Crystal & Space group & Case & experiment & Functional & Energy of formation [eV per atom] \\
\hline
HfPSe & P4/nmm, #129 & - & - & DFT-r2SCAN & -1.2 \\
Zn3Pd2Ir & Cmmm, #65 & - & - & BEEF-vdW & -0.4 \\
LaCrGe3 & P63/mmc & - & - & DFT-r2SCAN & -0.5 \\
Cu2Ca & Imma, #74 & - & - & DFT-r2SCAN & -0.1 \\
NiYGe2 & Cmcm, #63 & - & - & DFT-r2SCAN & -0.7 \\
USbAs & P4/nmm, #129 & - & - & DFT-r2SCAN & -0.8 \\
Zn2Pd2Ac & I4/mmm, #139 & - & - & DFT-r2SCAN & -0.7 \\
TbBS3 & Pna21 & - & - & DFT-r2SCAN & -1.4 \\
In2ZnTe4 & I-4, #82 & - & - & HSE06+D3 & -0.4 \\
Mo2SbS2 & P2_1/m, #11 & - & - & DFT-PBEsol & -0.6 \\
Cs2Ba2Mg3C6O18 & R-3, #148 & - & - & DFT-r2SCAN & -2.2 \\
Co6ScP4 & P-6m2, #187 & - & - & DFT-r2SCAN & -0.7 \\
stishovite (SiO2) & - & - & formation enthalpy = -874.4 kJ/mol (stishovite, 298 K) & DFT-r2SCAN & -2.9 \\
In2Hf2N & P6_3/mmc, #194 & NSP calculation & - & DFT-r2SCAN & -0.9 \\
Al2SeS & R3m, #160 & - & - & rev-vdW-DF2 & -0.8 \\
Al8Au4Sm & I4/mmm, #139 & - & - & DFT-r2SCAN & -0.4 \\
Fe2NiAs2Te4 & P2_1/c, #14 & NSP calculation & - & r2SCAN+rVV10 & -0.1 \\
CdCaN & P4/nmm, #129 & - & - & DFT-r2SCAN & -0.5 \\
Mg4AcLa & F-43m, #216 & - & - & DFT-r2SCAN & -0.1 \\
La3SbSe3 & Cc, #9 & - & - & r2SCAN+rVV10 & -2.1 \\
CuSi2P3 & Imm2, #44 & - & - & r2SCAN+rVV10 & -0.3 \\
ZnMg2F6 & P4_2/mnm, #136 & - & - & DFT-r2SCAN & -3.4 \\
CaSO4 & I-42m, #121 & - & CaSO4 (Cmcm): formation enthalpy = -340.27 kcal/mol (298 K) & DFT-r2SCAN & -2.4 \\
GdOBr & P-6m2, #187 & - & - & DFT-r2SCAN & -3.0 \\
Ti2La2O7 pyrochlore & - & - & - & DFT-r2SCAN & -3.6 \\
ReSiB2P3 & P6_3mc, #186 & - & - & DFT-r2SCAN & -0.4 \\
Zn4Rh7P6 & Im-3m, #229 & - & - & DFT-r2SCAN & -0.5 \\
TiCa2S4 & Cmmm, #65 & - & - & DFT-r2SCAN & -2.0 \\
Zn2CuCa2P3 & P6_3/mmc, #194 & - & - & r2SCAN+rVV10 & -0.9 \\
AlScO3 & R3m, #160 & - & - & DFT-r2SCAN & -3.5 \\
LiSiBO4 & C222_1, #20 & - & - & DFT-r2SCAN & -2.8 \\
ThRu3B2 & P6/mmm & - & - & DFT-r2SCAN & -0.5 \\